Calculated properties

diamond cubic Si (space group Fd-3m), Pt on Si's site next to Sn on Si's site, charge -1, spin 1/2, about C1 symmetry, nucleus: Si with 4 Si at 2.36 Å, 5.9 Å from the atom with the most spin, mean of 2 alike by PBEsol on HSE06 geometries (remark: not a gapped ground state in this method; sensitive to the k-mesh) => N↑ − N↓ in the atom's Voronoi cell 0.018 electrons
Ge, vacancy–antimony defect pair (V<sub>Ge</sub>–Sb<sub>Ge</sub>), at the measured lattice, charge 0, spin 1/2, about Cs symmetry, nucleus: Ge with 4 Ge at 2.45 to 2.49 Å, 5.98 Å from the atom with the most spin, mean of 2 alike by HSE06 => N↑ − N↓ in the atom's Voronoi cell 0.019 electrons, N<sub>s</sub>↑ − N<sub>s</sub>↓ in the atom's PAW sphere 0.004 electrons, l = 1 component of the spin population in the atom's PAW sphere 0.009 electrons
monoclinic HfO<sub>2</sub>, yttrium–silicon defect pair (Y<sub>Hf</sub>–Si<sub>Hf</sub>), charge 0, spin 1/2, about C1 symmetry, nucleus: Hf with 7 O at 2.02 to 2.32 Å, 2.12 Å from the atom with the most spin by r2SCAN on HSE06 geometries (remark: a lower, rearranged state exists) => N↑ − N↓ in the atom's Voronoi cell -0.002 electrons
4H-SiC (space group P63mc), Hg on Si's site, 4H polytype, charge -1, spin 1/2, on the hexagonal site of Si, about C1 symmetry, nucleus: Si with 4 C at 1.84 to 1.90 Å, 1.84 Å from the atom with the most spin, mean of 2 alike by HSE06 => N↑ − N↓ in the atom's Voronoi cell 0.003 electrons, N<sub>s</sub>↑ − N<sub>s</sub>↓ in the atom's PAW sphere -0.002 electrons, l = 1 component of the spin population in the atom's PAW sphere -0.006 electrons, d-projected spin magnetization within the atom's PAW sphere 0.007 electrons
rutile SnO<sub>2</sub>, vanadium-on-tin substitution, charge 0, spin 1/2, about D2h symmetry, nucleus: V with 6 O at 1.95 to 1.97 Å, part of the defect and with the most spin by DD-PBE0 on HSE06 geometries => N↑ − N↓ in the atom's Voronoi cell 1.005 electrons
zinc-blende GaP (space group F-43m), Si on Ga's site next to a vacancy of Ga, charge 0, spin 1, about Cs symmetry, nucleus: P with 3 Ga at 2.33 to 2.35 Å, 3.59 Å from the atom with the most spin by r2SCAN on HSE06 geometries => N↑ − N↓ in the atom's Voronoi cell 0.161 electrons
zincblende SiGe, rhenium-on-silicon substitution, an ordered alloy, charge +1, spin 1, about Td symmetry, nucleus: Re with 4 Ge at 2.46 Å, part of the defect and with the most spin by HSE06 (remark: a mean over unlike nuclei or directions) => N↑ − N↓ in the atom's Voronoi cell 1.903 electrons, N<sub>s</sub>↑ − N<sub>s</sub>↓ in the atom's PAW sphere 0.031 electrons, l = 1 component of the spin population in the atom's PAW sphere 0.005 electrons, d-projected spin magnetization within the atom's PAW sphere 1.662 electrons
monoclinic ZrO<sub>2</sub> (space group P2<sub>1</sub>/c), nickel-on-zirconium substitution, charge -2, spin 1, about C1 symmetry, nucleus: Ni with 5 O at 1.98 to 2.27 Å, part of the defect and with the most spin by DD-PBE0 on HSE06 geometries => N↑ − N↓ in the atom's Voronoi cell 1.745 electrons
HfZrO<sub>4</sub> (space group Pc), silicon–carbon defect pair (Si<sub>Hf</sub>–C<sub>O</sub>), polar orthorhombic phase, Hf and Zr in alternate (001) planes, charge -1, spin 1/2, on the O site with 2 Hf and 2 Zr at a mean 2.19 Å, about C1 symmetry, nucleus: Hf with 6 O at 2.04 to 2.36 Å and 1 C at 2.35 Å, 2.35 Å from the atom with the most spin by PBEsol on HSE06 geometries (remark: this charge is never the stable one) => N↑ − N↓ in the atom's Voronoi cell 0.037 electrons
monoclinic Ga<sub>2</sub>O<sub>3</sub>, titanium–silicon defect pair (Ti<sub>Ga</sub>–Si<sub>Ga</sub>), charge +1, spin 1/2, on the Ga site with 4 O at a mean 1.84 Å and the Ga site with 6 O at a mean 2.00 Å, about Cs symmetry, nucleus: Ti with 6 O at 1.96 to 2.14 Å, part of the defect and with the most spin by PBEsol on HSE06 geometries => N↑ − N↓ in the atom's Voronoi cell 0.653 electrons
sapphire (Al<sub>2</sub>O<sub>3</sub>), yttrium–carbon defect pair (Y<sub>Al</sub>–C<sub>O</sub>), charge +1, spin 1/2, about C1 symmetry, nucleus: Y with 6 O at 2.06 to 3.06 Å and 1 C at 2.49 Å, part of the defect, 2.49 Å from the atom with the most spin by r2SCAN on HSE06 geometries (remark: a lower, rearranged state exists) => N↑ − N↓ in the atom's Voronoi cell 0.041 electrons
hexagonal La<sub>2</sub>O<sub>3</sub> (space group P-3m1), iron-on-lanthanum substitution, charge 0, spin 5/2, about C3v symmetry, nucleus: Fe with 4 O at 1.90 to 1.93 Å, part of the defect and with the most spin by r2SCAN on HSE06 geometries => N↑ − N↓ in the atom's Voronoi cell 4.064 electrons
low quartz (SiO<sub>2</sub>), osmium-on-silicon substitution, charge +2, spin 1, about C2 symmetry, nucleus: Si with 4 O at 1.58 to 1.74 Å, 3.25 Å from the atom with the most spin, mean of 2 alike by r2SCAN on HSE06 geometries (remark: the ground state is unsure) => N↑ − N↓ in the atom's Voronoi cell 0.007 electrons
GaAs, iridium-on-gallium substitution, charge 0, spin 1, about Cs symmetry, nucleus: Ga with 4 As at 2.45 to 2.49 Å, 3.99 Å from the atom with the most spin, mean of 2 alike by HSE06 (remark: the ground state is unsure) => N↑ − N↓ in the atom's Voronoi cell 0.016 electrons, N<sub>s</sub>↑ − N<sub>s</sub>↓ in the atom's PAW sphere 0.005 electrons, l = 1 component of the spin population in the atom's PAW sphere 0.009 electrons, d-projected spin magnetization within the atom's PAW sphere 0.001 electrons
AlN, titanium–sulfur defect pair (Ti<sub>Al</sub>–S<sub>N</sub>), charge 0, spin 1, about C3v symmetry, nucleus: Ti with 4 N at 2.04 to 2.42 Å and 1 S at 2.35 Å, part of the defect and with the most spin by HSE06 => N↑ − N↓ in the atom's Voronoi cell 1.484 electrons, N<sub>s</sub>↑ − N<sub>s</sub>↓ in the atom's PAW sphere 0.011 electrons, l = 1 component of the spin population in the atom's PAW sphere 0.011 electrons, d-projected spin magnetization within the atom's PAW sphere 1.347 electrons
bixbyite Y<sub>2</sub>O<sub>3</sub>, hydrogen–nitrogen defect pair (H<sub>i</sub>–N<sub>O</sub>), charge -1, spin 1/2, about C1 symmetry, nucleus: Y with 6 O at 2.24 to 2.39 Å, 3.75 Å from the atom with the most spin by DD-PBE0 on HSE06 geometries (remark: this charge is never the stable one) => N↑ − N↓ in the atom's Voronoi cell 0.147 electrons